Calculated properties

| crystal | space group | case | functional | remark | result |
|---|---|---|---|---|---|
| hydroxylated cubic bixbyite In2O3(111) with 3.4 bridging OH groups per nm² | - | reaction OH* + tBuOH → OtBu* + H2O (surface group's replacement), lateral cell area of 1.78 nm² | r²SCAN+rVV10 | not checked against measurements; the product isn't quite the equation's | ΔE_rxn from the separated reactants to the separated products -0.34 eV; energy of the adsorbed products relative to the separated reactants, before desorption -1.05 eV; desorption energy E_des (gaseous product) 0.71 eV |
| non-crystalline Si3N4 with surface concentrations [NH2] = 4.3 nm⁻² and [NH] = 4.3 nm⁻² | - | etch step (*N)2(*NH)Si(NH2) + HF(g) + HF(g) → (*N)(*NH)SiF(NH2) + *NH + HF(g) (HF breaking the Si-N back bond (to *N), with a second HF as the proton's relay), initial d(Si-N) = 1.71, 1.71, 1.81, 1.85 Å at the reacting Si, 1.81 Å bond broken, cell area 1.16 nm² | RPBE//r²SCAN+rVV10 | not checked against measurements; a proton is already shared or passed in the adsorbed state; one patch of a glass that a learned potential made; one site of one small amorphous model; the surface is metastable, as it has a lower form | E_coads (both molecules before reaction, negative when bound) -1.16 eV |
| rutile GeO2 | P42/mnm | Fe on Ge's site, net spin 4 μB at charge 0 and 5 μB at charge -1, in a metastable form at charge 0 | r2SCAN | a lower electronic state was found; such barriers missed their lab check, and real ones can be far lower | ΔEb for electron capture, q = 0 (classical, from potential energy curves along the configuration coordinate) 0.09 eV; activation barrier for capture of an electron at charge 0, Marcus model 0.14 eV; classical thermal barrier for hole capture from the 1D configuration-coordinate model, starting charge state -1 0.00 eV; Marcus-theory energy barrier to hole capture, initial charge -1 0.00 eV |
| gallium phosphide | - | vacant P site neighboring H in an interstitial position, charge +1, spin 1/2, about Cs symmetry, nucleus: Ga with 4 P at 2.36 to 2.38 Å, 3.87 Å from the atom with the most spin, mean of 2 alike | r²SCAN on HSE06 geometries | this charge is never the stable one | net unpaired spin inside the atomic Voronoi polyhedron 0.015 electrons |
| amorphous GaZnO_x (Ga/Zn = 1/1) | - | O atom (bonded to 3 Ga; 3.52 Å from the defect) at interstitial H (charge -1; as a hydroxyl; nearest metals Zn at 2.6 Å, Ga at 2.6 Å, Zn at 2.7 Å, Zn at 2.8 Å and Ga at 2.9 Å) | r2SCAN | not checked against measurements; a learned potential made the glass; metals trap two of the electrons; without the cell's charged background, about 0.2 eV higher per unit of positive charge; with the core hole its sign may differ | ΔEB(O 1s, initial state) with respect to the pristine-film O average 0.21 eV; initial-state ΔBE(O 1s) vs. the same atom without the defect -0.10 eV |
| clean Mo(110) surface | - | C atom (bonded to O and 3 C; C-O 1.42 Å, C-C 1.53 Å) of intact adsorbed Hf(OtBu)4, adsorbed at a surface density of 0.65 × 10¹⁴ per cm² | r²SCAN ΔSCF on r²SCAN+rVV10 geometries | not checked against measurements; the hole is probably overscreened in this small cell; a charge-transfer final state, so the main line may lie higher | core-level C 1s binding-energy shift (relative to C bonded to O and 3 C in gaseous Hf(OtBu)4, after adding the adsorbate-free surface's work function) -0.21 eV; final-state (screening) part of the C 1s shift (relative to C bonded to O and 3 C in gaseous Hf(OtBu)4, after adding the adsorbate-free surface's work function) -1.54 eV |
| the reaction Si3H8* → SiH3SiHSiH3* + H* on Si-terminated PtSi(011) (axes b < a < c) precovered with 4.4 PF3 per nm² | - | 1.58 nm² cell | RPBE//rev-vdW-DF2 | the layer has a lower arrangement that the search missed; the search may have missed a lower arrangement of the layer; the reactant is unbound in this method, so this means little | Ea from the adsorbed reactant 0.84 eV |
| amorphous SiO2 with Si-CH3 at a density of 4.1 nm⁻² | - | one impact of a neutral 25 eV Ar atom, incident at 0° to the surface normal, trajectory 1.54 Å and 1.40 Å from two O atoms at 3.2 Å and 5.8 Å below the top respectively, 0 K slab, depth zero at the host's highest atom and increasing inward | r²SCAN molecular dynamics | the total energy wasn't well conserved; one trajectory, not a mean; a learned potential made the glass | kinetic energy of the substrate at t = 1.2 fs 0.00 eV; kinetic energy of the substrate at t = 7.1 fs 0.00 eV; kinetic energy of the substrate at t = 13 fs 0.00 eV; kinetic energy of the substrate at t = 18.9 fs 0.01 eV; kinetic energy of the substrate at t = 24.8 fs 0.01 eV; kinetic energy of the substrate at t = 30.7 fs 0.01 eV |